Simulation summary

Tl2Mn2TiTe6 (space group C2/m)
functional: r2SCAN+rVV10
Mn spin moment magnitude (with SOC): 4.11 μB
Ti spin moment magnitude (with SOC): 0.43 μB
total m_s (with SOC): 8.38 μB per formula unit

monoclinic C15H13BrN2O (space group P2_1)
functional: r2SCAN+rVV10 shifted to the HSE06 gap
long-wavelength refractive index: 1.80
electronic dielectric constant: 3.23
n(589 nm): 1.85
Δn (long-wavelength limit): 0.192
double refraction for 589 nm light: 0.226
V_d: 19

monoclinic MgCo3(P2O7)2 (space group P2_1/c)
functional: HSE
size of the largest magnetic moment inside any cobalt atomic sphere: 2.63 μB

RhSbS (space group Pca21)
functional: r2SCAN shifted to the HSE06 gap
theoretical E_onset − E_g: 0.33 eV
direct absorption onset at α = 10 μm⁻¹: 2.00 eV
direct absorption coefficient at 589 nm: 16 per μm
ideal solar cell efficiency η (thickness L = 0.5 μm, direct absorption): 20.5 %

La2Cu2Ge (space group C2/m)
functional: r²SCAN
elastic constant C11: 87.9 GPa
elastic constant C12: 55.0 GPa
elastic constant C13: 35.5 GPa
elastic constant C22: 111 GPa
elastic constant C23: 38.2 GPa
elastic constant C33: 81.4 GPa

trigonal Fe2O(CO3)2 (space group P321)
functional: r2SCAN+U
formation energy per atom: -1.50 eV per atom

monoclinic SnV2(PO4)3 (space group C2), 119Sn Mössbauer spectrum
functional: r²SCAN
Sn IS vs. CaSnO3 or SnO2: 3.90 mm/s
Sn quadrupole splitting: 1.72 mm/s
V_zz at the Sn nucleus: -20.8 ×10²¹ V/m²
asymmetry parameter of the electric field gradient at Sn: 0.05

monoclinic CuH4P2O6 (space group P2_1/c)
functional: r2SCAN shifted to the HSE06 gap
long-wavelength refractive index: 1.59
electronic dielectric constant: 2.54
n(589 nm): 1.61
Δn (long-wavelength limit): 0.022
double refraction for 589 nm light: 0.024
V_d: 49